Simulation summary

crystal  method  remark  share of linked metal-oxygen polyhedra that share a corner [%]  share of linked metal-oxygen polyhedra that share an edge [%]  share of linked metal-oxygen polyhedra that share a face [%]
amorphous In-Mg-Zn oxide (In:Mg:Zn = 3:1:2)  r²SCAN  a learned potential made the glass; not checked against measurements  75  24  1